{"compound": "CH3CH(CH3)OH on Mo(110) with 10.7 preadsorbed F atoms per nm²", "system": "slab cell with a surface area of 1.12 nm²", "method": "RPBE//rev-vdW-DF2", "remark": "the same calculation in rev-vdW-DF2 missed its lab check on clean surfaces; the layer has a lower arrangement that the search missed", "ΔE_ads (negative for stable adsorption) [eV]": -0.57, "adsorption energy difference from the bare surface (positive if weaker) [eV]": -0.44}
{"compound": "polar orthorhombic HfO2", "space_group": "Pca21, #29", "system": "pair made of a Ta-on-Hf substitution and H at an interstitial site, charge -3, C1 symmetry, local vibrational mode: the 3rd highest of 3", "method": "PBEsol at r2SCAN's lattice", "remark": "its lab check passed, but had no case like this; may lie within the host's longitudinal optical band", "harmonic frequency [cm-1]": 772}
{"compound": "amorphous GaZnO_x (Ga/Zn = 1/1)", "system": "Zn atom (bonded to 4 O; 3.35 Å from the defect) at interstitial H (charge -1; as a hydroxyl; nearest metals Ga at 2.5 Å, Ga at 2.6 Å, Zn at 2.6 Å, Zn at 2.9 Å and Zn at 3.4 Å)", "method": "LAK on r2SCAN geometries", "remark": "such values missed their lab check; a learned potential made the glass; metals trap two of the electrons; includes a lasting rearrangement of the glass", "C_Q (e²qQ/h) of ⁶⁷Zn [MHz]": -10.1}
{"compound": "gaseous ZnEt(iBu)", "system": "name: ethyl(isobutyl)zinc", "method": "binary-encounter-Bethe (BEB) theory on G0W0 levels//ωB97X-D3(BJ)", "remark": "not checked against measurements", "E(σ_max) for electron-impact ionization [eV]": 76}
{"compound": "nickel silicide (Ni2Si)", "space_group": "Pnma, #62", "system": "K solute, chemical potentials bounded by the elemental phases or spontaneous vacancy formation, competing compounds not considered", "method": "r²SCAN", "remark": "this method missed its lab check; this route is in doubt", "equilibrium Ea for Ni-vacancy-assisted diffusion from the ground-state site, Ni-rich [eV]": 4.05, "equilibrium Ea for Ni-vacancy-assisted diffusion from the ground-state site, Si-rich [eV]": 1.38}
{"compound": "theta-Al2O3", "space_group": "C2/m, #12", "system": "pair made of a Mg-on-Al substitution and a Si-on-Al substitution, charge +1, spin 1/2, on the Al site with 4 O at a mean 1.77 Å and the Al site with 6 O at a mean 1.93 Å, about C1 symmetry, nucleus: Al with 6 O at 1.87 to 1.96 Å, 1.96 Å from the atom with the most spin", "method": "DD-PBE0 on HSE06 geometries", "remark": "HSE06, which gave the structure, may spread the hole too far", "²⁷Al quadrupolar coupling constant [MHz]": 4.93, "net unpaired spin inside the atomic Voronoi polyhedron [electrons]": -0.006}
{"compound": "amorphous InZnO_x (In/Zn = 1/3)", "system": "O atom (of a hydroxyl; neighbours Zn at 2.07 Å (which has 5 O), Zn at 2.17 Å (4 O), In at 2.21 Å (5 O); H at 0.982 Å; 0.98 Å from the defect) at interstitial H (charge -1; as a hydroxyl; nearest metals In at 2.4 Å, In at 2.5 Å, Zn at 2.6 Å, Zn at 2.8 Å and In at 3.0 Å)", "method": "HSE06 ΔSCF on r2SCAN geometries", "remark": "a learned potential made the glass; it may ionize in a larger cell; metals trap two of the electrons, and in HSE06 such forms are almost never as stable as charge +1; without the cell's charged background, about 0.2 eV higher per unit of positive charge", "O 1s chemical shift in binding energy, referenced to the average of all O sites in the defect-free film [eV]": 0.99}
{"compound": "amorphous Ta2O5 with 4.7 OH per nm²", "system": "reaction O-H* + AlMe2(OiPr) → O-AlMe(OiPr)* + CH4 (first ligand exchange), 1.27 nm² cell", "method": "transition-state theory on HSE06-D3(BJ)//r2SCAN+rVV10", "remark": "r2SCAN+rVV10 missed its lab check on barriers; one patch of a glass that a learned potential made", "log k (base 10, s⁻¹) referenced to the adsorbed state, T = 100 °C": 3.7, "log k (base 10, s⁻¹) referenced to the adsorbed state, T = 200 °C": 5.4, "log k (base 10, s⁻¹) referenced to the adsorbed state, T = 300 °C": 6.5, "log k (base 10, s⁻¹) referenced to the adsorbed state, T = 400 °C": 7.2}
{"compound": "amorphous SiOₓ with x = 1.75 (modelled as Si40O70)", "system": "reaction Si-Si + HCl → Si-Cl + H-Si of one molecule with one Si-Si bond, lowest found in a search over such bonds", "method": "r2SCAN on r2SCAN+rVV10 geometries", "remark": "barely checked against measurements; the glass is a bond-switching model; probably about 0.2 eV too low, to judge by coupled cluster on molecules", "ETS (vs. free gas + empty glass) [eV]": 1.19}
{"compound": "reaction Ti(N(CH3)2)4* → Ti(CH3NCH2)(N(CH3)2)3* + H* on Si-terminated C54-TiSi2(111) precovered with 8.8 Cl per nm²", "system": "slab cell with a surface area of 1.82 nm²", "method": "optB88-vdW//rev-vdW-DF2", "remark": "the same calculation in rev-vdW-DF2 missed its lab check on clean surfaces' barriers; the surface itself rearranges; an adsorbed state may be short-lived; only a state on top of the layer, and a chemisorbed one may have been missed; the layer has a lower arrangement that the search missed; the layer rearranges into a higher form than its reference, and a lower one may exist; may include a further rebuilding of the surface", "ETS − EIS, with the adsorbed reactant as initial state [eV]": 1.55}
{"compound": "the first transition state in the aqueous cleavage of the Ge-Ge bond of GeH(OH)2-GeH3 (a cluster model of germanium) by OH⁻ with N(CH3)4⁺", "system": "3 further explicit waters, etchant at 1 mol/L, its parts already together, associative path; at this point: Ge-O forms and 2 H transfers", "method": "B3LYP-D4/C-PCM", "Ge-Ge bond distance (bond to the leaving group) [Å]": 2.430, "magnitude of the imaginary frequency ν‡ [cm-1]": 775, "length of the partially formed Ge-O bond [Å]": 2.433, "angle between the incoming and leaving groups at the reaction center [degrees]": 82}
{"compound": "amorphous HfO2 between Ti3AlC(001) electrodes", "system": "Hf atom (bonded to 7 O at 2.02 to 2.55 Å and 1 Cl at 2.63 Å; bonded to the added Cl; 3.1 Å into the amorphous HfO2 from the electrode's outer plane) at Cl on O's site (1.9 Å into the amorphous HfO2 from the electrode's outer plane) in a stack", "method": "PBEsol ΔSCF on r2SCAN geometries", "remark": "atoms' shifts narrowly missed their lab check; one small model of the interface; the stack's own moments are left out; without the defect, a final state screened by an electron from the metal, up to 1 eV under the poorly screened one; a final state screened by an electron from the metal, up to 1 eV under the poorly screened one; the frozen core made Hf's shifts 21% too large in test molecules", "EB(Hf 4f, with defect) − EB(Hf 4f, same atom without defect) [eV]": 0.20, "Hf 4f chemical shift due to initial-state effects, relative to the same atom in the defect-free system [eV]": 0.25, "Hf 4f chemical shift due to final-state effects, relative to the same atom in the defect-free system [eV]": -0.05}
{"compound": "cubic BAs", "space_group": "F-43m", "system": "C on As's site next to C on As's site, charge 0, Cs symmetry, local vibrational mode: the 7th highest of 12 found about its light atoms, in a phonon gap", "method": "r²SCAN", "remark": "the structure may be metastable in r2SCAN; further local modes may be missing", "modal KE fraction on the defect C with the smaller d_min(C–B)": 0.33, "kinetic energy fraction of the mode localized on the larger contributor of the 2 B neighbors at 1.73 Å from the defect C": 0.20, "fraction of the mode's kinetic energy on a B atom 1.73 Å from the defect's C atom (smaller fraction of 2 such atoms)": 0.19, "fraction of the mode's kinetic energy on a B atom 1.59 Å from the defect's C atom": 0.08, "fraction of the mode's kinetic energy on a B atom 1.81 Å from the defect's C atom": 0.04, "angle of the eigenvector on the defect's C relative to ⟨110⟩, for the C with the shorter nearest C–B separation [degrees]": 1}
{"compound": "decomposition of SiCl2* to SiCl* + Cl* over Co/Si-terminated CoSi(100) in the presence of preadsorbed atomic oxygen (10.2 atoms/nm²)", "system": "slab cell with a surface area of 1.17 nm²", "method": "rev-vdW-DF2", "remark": "this method missed its lab check on clean surfaces' barriers; the surface itself rearranges; the layer rearranges into a lower form than its reference; the saddle has no imaginary mode on a rigid slab; counts from the reactant's rearranged layer; may include a further rebuilding of the surface", "ETS − EIS, with the adsorbed reactant as initial state [eV]": 0.00}
{"compound": "4H-SiC", "system": "pair made of a Be-on-Si substitution and a F-on-C substitution, most stable geometry for each charge state", "method": "HSE", "remark": "not checked against measurements", "change in charged-state formation energy at EF = VBM, q = -1, hydrostatic ΔV/V = -1.5% [meV]": 41, "change in charged-state formation energy at EF = VBM, q = -1, hydrostatic ΔV/V = +1.5% [meV]": -51, "change in defect formation energy at -2% biaxial strain in the (001) plane for charge state -1, with the Fermi level at the VBM [meV]": -230, "change in defect formation energy at +2% biaxial strain in the (001) plane for charge state -1, with the Fermi level at the VBM [meV]": -106, "E_form(ε = -1%) − E_form(ε = 0), uniaxial σ ∥ [100], q = -1, EF = EV, lowest-energy orientation [meV]": -219, "E_form(ε = +1%) − E_form(ε = 0), uniaxial σ ∥ [100], q = -1, EF = EV, lowest-energy orientation [meV]": -96}
{"compound": "Ge(100)-(2×1), with one H on each dimer atom", "system": "Si atom (in C4H13N2Si; bonded to H and 2 N, and to Ge of the surface) of the adsorbed product of the step Ge-H* + SiH(NMe2)3 → Ge-SiH(NMe2)2* + HNMe2, coverage 0.78 per nm²", "method": "r2SCAN+rVV10", "remark": "the product may have lower forms", "Si–H bond length [Å]": 1.48, "Si–N bond length [Å]": 1.72, "r(Si_ads–Ge_surf) [Å]": 2.39, "Δz above the uppermost heavy atom of the adsorbate-free surface [Å]": 2.4}
{"compound": "Zn lattice diffusion in face-centred cubic Rh", "method": "GGA-PBEsol", "remark": "the same calculation in r2SCAN missed its lab check", "migration energy of the substitutional zinc–rhodium vacancy complex [eV]": 1.82}
{"compound": "interstitial H in the near-interface region of the HfO2/GaAs(110) system", "system": "0.2 Å into the GaAs from interface 2, the lower (110) face of GaAs against HfO2, bonded to 1 O at charge +1, bonded to 2 Hf at charge -1", "method": "TASK", "remark": "one site in one model; a metastable level in HSE06; the same calculation in HSE06 missed its lab check", "ε(+1/0) − E_VBM, GaAs [eV]": 1.31}
{"compound": "reaction H2O* → OH* + H* on Ir(111) precovered with 1.9 hfac per nm²", "system": "1.61 nm² cell, hfac: hexafluoroacetylacetonate", "method": "optB88-vdW//rev-vdW-DF2", "remark": "the same calculation in rev-vdW-DF2 missed its lab check on clean surfaces' barriers; the layer rearranges into a higher form than its reference, and a lower one may exist; the clean surface's cell may differ in width", "ΔEa,app (covered − clean), with gas-phase reference states [eV]": -0.05}
{"compound": "amorphous In-Ga-Zn oxide (In:Ga:Zn = 2:1:2)", "system": "O atom (bonded to 3 In and 1 Zn; 3.60 Å from the defect) at interstitial H (charge -1; as H on metal; nearest metals Zn at 1.7 Å, Zn at 1.7 Å, In at 3.2 Å, In at 3.2 Å and Zn at 3.5 Å)", "method": "r²SCAN", "remark": "such values missed their lab check; a learned potential made the glass; usually not the lowest form at this charge", "nuclear quadrupole coupling constant C_Q of ¹⁷O [MHz]": -2.60, "EFG asymmetry parameter η": 0.23}
{"compound": "the reaction HF* → F* + H* on Si-terminated ZrSi2(021) (axes c < a < b)", "method": "RPBE//rev-vdW-DF2", "ETS − EIS, with the adsorbed reactant as initial state [eV]": 0.05, "apparent activation energy relative to the gas-phase reactant [eV]": -0.09}
{"compound": "H/Si(100)-(2×1) (1 ML, one H per dimer atom)", "system": "C atom (in C5H7CuO2; bonded to H and 2 C) of the adsorbed product of the step Si-H* + Cu(acac)2 → Si-Cu(acac)* + Hacac, adsorption density 0.85 nm⁻²", "method": "r2SCAN ΔSCF on r2SCAN+rVV10 geometries", "remark": "not checked against measurements; the product may have lower forms", "XPS chemical shift of C 1s vs. C bonded to 4 H in CH4(g) [eV]": -2.26, "C 1s CLS in the initial-state approximation, relative to C bonded to 4 H in an isolated CH4 molecule [eV]": 0.54, "final-state component ΔE_final of the C 1s shift from C bonded to 4 H in CH4 gas [eV]": -2.80}
{"compound": "second transition state in the aqueous cleavage of the Ge-Ge bond of Ge(OH)2F-GeH3 (a cluster model of germanium) by F⁻", "system": "3 further explicit waters, etchant at 1 mol/L, associative path; at this point: Ge-F forms", "method": "B3LYP-D4/C-PCM", "Ge-Ge bond distance (bond to the leaving group) [Å]": 2.439, "magnitude of the imaginary frequency ν‡ [cm-1]": 164, "length of the partially formed Ge-F bond [Å]": 2.430, "angle between the incoming and leaving groups at the reaction center [degrees]": 163}
{"compound": "zinc-blende InP", "space_group": "F-43m", "system": "N on P's site next to Si on In's site, charge +1, C3v symmetry, local vibrational mode: the 3rd highest of 6", "method": "r²SCAN", "remark": "may lie within the host's longitudinal optical band", "KE(defect Si)/KE(mode)": 0.29, "squared amplitude of the normalized mass-weighted eigenvector on a P atom 2.37 Å from the defect Si, largest of 3 such values": 0.17, "2nd largest fractional contribution to the mode kinetic energy among the 3 P neighbours 2.37 Å away from the Si of the defect": 0.15, "kinetic energy fraction of the mode localised on the 3rd largest contributor of the 3 P neighbours at 2.37 Å from the defect Si": 0.14, "KE(defect N)/KE(mode)": 0.13, "angle of the mode eigenvector to a ⟨111⟩ axis at the defect's silicon atom [degrees]": 1}